First-principles data

hydroxylated (-111) surface of monoclinic HfO2 with 2.3 terminal and 2.3 bridging OH groups per nm², O atom (bonded to C, and to Hf of the surface) of intact adsorbed acetone, coverage 0.76 per nm² by r2SCAN ΔSCF on r2SCAN+rVV10 geometries (remark: its lab check passed, but had no case like this; a bond of the surface opens) -> O 1s BE (vs. E_vac of the adsorbate-free surface, one-point calibration to experiment) 536.02 eV, O 1s binding energy shift relative to the substrate peak 0.82 eV, initial-state term of ΔEB(O 1s) relative to the substrate line -0.03 eV, ΔBE_final(O 1s) vs. substrate peak 0.85 eV
non-crystalline InGaZnO4 carrying 6.9 OH per nm² of surface, surface O atom (bonded to H and Ga, and to Sn of the adsorbate; 1.1 Å below the adsorbate-free surface's top heavy atom) beside intact adsorbed Sn(NMe2)4, coverage 0.86 per nm² by HSE06 ΔSCF on r2SCAN+rVV10 geometries (remark: its lab check passed, but had no case like this; one small patch, and a learned potential made the glass; the surface is metastable, as it has a lower form; at best metastable, as a reacted form is lower) -> O 1s BE (vs. E_vac of the adsorbate-free surface, one-point calibration to experiment) 536.49 eV, O 1s binding energy shift relative to the substrate peak 1.95 eV
amorphous HfO2 layer contacted on both sides by Ru(0001), O atom (bonded to 3 Hf at 2.04 to 2.23 Å; 5.2 Å into the amorphous HfO2 from the electrode's outer plane) in a stack by r2SCAN ΔSCF (remark: atoms' shifts narrowly missed their lab check; one small model of the interface; the stack has a lower, rebuilt form; the oxide's binding energies are probably too high) -> XPS binding energy of O 1s with respect to the Fermi level, calibrated to a single experimental line 530.03 eV
gaseous tris(tert-butoxy)(hydroxy)silane (Si(OH)(OtBu)3), O atom (bonded to H and Si), isolated molecule by RPBE ΔSCF on r2SCAN+rVV10 geometries -> O 1s photoelectron peak position on a vacuum-referenced binding-energy scale calibrated with one experimental line 537.94 eV, ΔBE(O 1s) vs. gas-phase H2O (reference O bonded to 2 H) -1.96 eV
clean (100) surface of TiN, O atom (bonded to C, and to Ti of the surface; accepting an H bond from O) of intact adsorbed acetylacetone (enol), coverage 0.86 per nm² by r2SCAN ΔSCF on r2SCAN+rVV10 geometries (remark: its lab check passed, but had no case like this) -> Fermi-referenced O 1s XPS binding energy calibrated to a single measured peak 531.39 eV
non-crystalline SiO2 carrying 4.1 OH per nm² of surface, surface O atom (bonded to Si, and to Si of the adsorbate; 0.4 Å below the adsorbate-free surface's top heavy atom) beside the adsorbed product of the step O-Si(nPr)Cl2* + H2O → O-Si(nPr)Cl(OH)* + HCl (earlier: Si(nPr)Cl3 binds at O-H and loses Cl as HCl), coverage 0.69 per nm² by r2SCAN ΔSCF on r2SCAN+rVV10 geometries (remark: its lab check passed, but had no case like this; one small patch, and a learned potential made the glass; the surface is metastable, as it has a lower form; the product may have lower forms) -> O 1s BE (vs. E_vac of the adsorbate-free surface, one-point calibration to experiment) 538.08 eV, O 1s binding energy shift relative to the substrate peak -0.13 eV, initial-state term of ΔEB(O 1s) relative to the substrate line -0.15 eV, ΔBE_final(O 1s) vs. substrate peak 0.02 eV
bare α-Al2O3 (0001) substrate, surface O atom (bonded to 5 Al; 2.1 Å below the adsorbate-free surface's top heavy atom; one of 3 alike) beside reacted SiCl4 (split into Cl3Si (on Al and O) and Cl (on Al)), coverage 0.73 per nm² by HSE06 ΔSCF on r2SCAN+rVV10 geometries (remark: its lab check passed, but had no case like this; other products may be lower) -> O 1s BE (vs. E_vac of the adsorbate-free surface, one-point calibration to experiment) 535.84 eV, O 1s binding energy shift relative to the substrate peak 0.60 eV
ZrO2(001) (monoclinic, hydroxylated, bridging OH at 7.5 nm⁻²), surface O atom (bonded to 2 Zr, and to Hf of the adsorbate; 0.3 Å below the adsorbate-free surface's top heavy atom) beside the adsorbed product of the step O-H* + HfCl4 → O-HfCl3* + HCl, coverage 0.93 per nm² by HSE06 ΔSCF on r2SCAN+rVV10 geometries (remark: its lab check passed, but had no case like this; the product may have lower forms) -> O 1s BE (vs. E_vac of the adsorbate-free surface, one-point calibration to experiment) 535.32 eV, O 1s binding energy shift relative to the substrate peak 0.28 eV
metal-insulator-metal stack (amorphous HfO2, TiN(001) electrodes, O excess of 5.2 atoms/nm²), O atom (bonded to 1 Al at 1.76 Å and 2 Hf at 2.03 to 2.08 Å; bonded to the added Al; 4.0 Å into the amorphous HfO2 from the electrode's outer plane) at Al on Hf's site (3.1 Å into the amorphous HfO2 from the electrode's outer plane) in a stack by LAK ΔSCF on r2SCAN geometries (remark: atoms' shifts narrowly missed their lab check; one small model of the interface; the stack has a lower, rebuilt form; includes a wider rearrangement of the stack; the oxide's binding energies are probably too high) -> XPS binding energy of O 1s with respect to the Fermi level, calibrated to a single experimental line 529.64 eV
adsorbate-free Y2O3(111) in the bixbyite structure, O atom (in C2H3O2; bonded to C, and to Y of the surface) of reacted acetic acid (split into C2H3O2 (on Y) and H (on O)), coverage 0.52 per nm² by PBEsol ΔSCF on r2SCAN+rVV10 geometries (remark: its lab check passed, but had no case like this; other products may be lower) -> O 1s BE (vs. E_vac of the adsorbate-free surface, one-point calibration to experiment) 536.88 eV, O 1s binding energy shift relative to the substrate peak 2.83 eV
Mo(110) with one threefold-site O atom per two top-layer Mo atoms (2×1 periodicity), O atom (bonded to C, and to 3 Mo of the surface) of intact adsorbed hexafluoroacetylacetone (enol), coverage 0.89 per nm² by r2SCAN ΔSCF on r2SCAN+rVV10 geometries (remark: its lab check passed, but had no case like this; at best metastable, as a reacted form is lower) -> Fermi-referenced O 1s XPS binding energy calibrated to a single measured peak 532.21 eV
gaseous trimethoxy(methyl)silane (SiMe(OMe)3), O atom (bonded to C and Si; one of 3 alike), isolated molecule by r2SCAN ΔSCF on r2SCAN+rVV10 geometries -> O 1s photoelectron peak position on a vacuum-referenced binding-energy scale calibrated with one experimental line 537.84 eV, ΔBE(O 1s) vs. gas-phase H2O (reference O bonded to 2 H) -2.06 eV, initial-state term of ΔEB(O 1s) relative to O attached to 2 H in H2O gas -0.41 eV, final-state effect on the O 1s core-electron binding energy shift from O bonded to 2 H in gaseous H2O -1.65 eV